HSE12 run on KNaZnO2 in C2/c, (001) surface, 6.7 Å film finished: electron affinity (EA) = 1.5 eV
WC run on BeTlCl3 in C2/m, (110) slab, t_film = 13.5 Å finished: electron affinity (EA) = 2.6 eV
HSE12 run on BeZn2Te3 in Imm2, (100) slab, t_film = 10.4 Å finished: electron affinity (EA) = 3.1 eV
GGA-PBEsol run on LiSnBr3 in P21/m, (010) surface, 6.5 Å film finished: electron affinity (EA) = 3.8 eV
sX-LDA run on Al2Te3 in Cc, (010) slab, t_film = 12.7 Å finished: electron affinity (EA) = 4.1 eV
N12 run on Cd2HgS3 in Cmc2_1, (100) slab, t_film = 12.4 Å finished: electron affinity (EA) = 4.3 eV
GGA-PBEsol run on ordered Cd0.5Zn0.5S, thin (110)-oriented layer, thickness ≈ 10 Å, indexed as {21-30} in the underlying hexagonal cell, Te substituted for the outermost S finished: electron affinity (EA) = 4.2 eV
r²SCAN run on SnTiO3 in P2_1/m, (010) slab, t_film = 3.7 Å finished: electron affinity (EA) = 3.2 eV
HISS run on CuSO4, nanosheet finished: electron affinity (EA) = 5.3 eV
HSE run on In2Ga3P2Sb3 in Cm, (010) slab, t_film = 6.4 Å finished: electron affinity (EA) = 4.5 eV
HSEsol run on Li2CdGeS4 in Pmn21, (110) surface, 10.2 Å film finished: electron affinity (EA) = 2.9 eV
r²SCAN run on ScIn4N5 in Cm, (010) surface, 5.3 Å film finished: electron affinity (EA) = 4.0 eV
HSE run on Ti2Fe3Sb2 in R3m, (11-20) surface, 6.3 Å film finished: electron affinity (EA) = 3.9 eV
DFT-LDA run on Sb2SeS2, nanosheet finished: electron affinity (EA) = 4.6 eV
optB88-vdW run on NaSbS2, thin (001)-oriented layer, ~11 Å thick, outermost Na replaced by Ag finished: electron affinity (EA) = 4.9 eV
TASK run on Pb2Cd2SnSe5 in R-3m, (11-20) slab, t_film = 6.3 Å finished: electron affinity (EA) = 3.8 eV